At the rev-vdW-DF2 level, CH₂NH₂ dissociation into CH₂ and NH₂ on the Si-terminated (011) surface of PtSi (lattice axes b < a < c) (remark: this method missed its lab check) shows an activation energy from the adsorbed reactant of 0.75 eV. According to r²SCAN, HfO₂ + 12.5 at.% In + 12.5 at.% Nb (cation basis), orthorhombic Pbca, antipolar (stress-free, one quasi-random Hf24In4Nb4O64 cell) (remark: not checked against measurements) has an energy above the polar orthorhombic phase (Pca2_1) of -11.1 meV per formula unit.